## manganese tungstate (MnWO4) (Cmcm), neutral missing W atom, supercell of 36 atoms
r2SCAN+rVV10 results
remark: not the ground state; doubtful
theoretical width of the largest electronic gap close to EF: 0.532 eV

## calcium orthogermanate (Ca2GeO4) (Fddd), Sb substituting for Ge, sublattice concentration 1/6
HISS results
theoretical width of the largest electronic gap close to EF: 4.090 eV
theoretical ε(lowest unoccupied) − ε(highest occupied): 1.409 eV
net spin magnetisation per cell: 1 Bohr magnetons
highest spin magnetic moment among all atomic sites: 0.141 Bohr magnetons